Al2Cu4Sr3 [#12]
functional: r2SCAN
unscreened plasma energy of free electrons: 3.54 eV
least unscreened plasma energy over polarisations: 1.82 eV
lowest plasmon: 3.17 eV
width of clear window above plasmon: 0.00 eV
plasmonic quality −ε1/ε2 at 633 nm: 0.94
sunlight absorbed by an opaque piece: 34 %

Al4CaRu [#51]
functional: r2SCAN
unscreened plasma energy of free electrons: 4.24 eV
least unscreened plasma energy over polarisations: 2.53 eV
lowest plasmon: 15.43 eV
sunlight absorbed by an opaque piece: 46 %
daylight through a 10 nm film: 23 %
width of hyperbolic range: 0.00 eV

clathrate-I Na4Si23
functional: r2SCAN
unscreened plasma energy of free electrons: 2.45 eV
lowest plasmon: 16.19 eV
sunlight absorbed by an opaque piece: 61 %
daylight through a 10 nm film: 53 %
mean interband ε2 from 800 to 2500 nm: 13

AuBa2Pt3Sn4 [#115]
functional: r2SCAN
unscreened plasma energy of free electrons: 4.24 eV
least unscreened plasma energy over polarisations: 3.15 eV
lowest plasmon: 11.39 eV
plasmonic quality −ε1/ε2 at 633 nm: 0.70
sunlight absorbed by an opaque piece: 38 %
daylight through a 10 nm film: 35 %

AsTe5Zr4 [#12]
functional: r2SCAN+rVV10
unscreened plasma energy of free electrons: 2.37 eV
least unscreened plasma energy over polarisations: 1.23 eV
lowest plasmon: 17.50 eV
plasmonic quality −ε1/ε2 at 633 nm: 0.03
sunlight absorbed by an opaque piece: 55 %
daylight through a 10 nm film: 40 %

BaCuMg2Se4 [Cmcm]
functional: r2SCAN
unscreened plasma energy of free electrons: 1.72 eV
least unscreened plasma energy over polarisations: 0.91 eV
lowest plasmon: 14.34 eV
sunlight absorbed by an opaque piece: 78 %
daylight through a 10 nm film: 88 %
width of hyperbolic range: 0.00 eV

As2PTeY4 [#10]
functional: r2SCAN+rVV10
unscreened plasma energy of free electrons: 3.80 eV
least unscreened plasma energy over polarisations: 3.69 eV
lowest plasmon: 1.12 eV
width of clear window above plasmon: 0.31 eV
sunlight absorbed by an opaque piece: 63 %
daylight through a 10 nm film: 48 %

AuNb2Ni2 [#127]
functional: r2SCAN
unscreened plasma energy of free electrons: 3.33 eV
least unscreened plasma energy over polarisations: 2.68 eV
lowest plasmon: 10.17 eV
sunlight absorbed by an opaque piece: 43 %
daylight through a 10 nm film: 16 %
width of hyperbolic range: 0.00 eV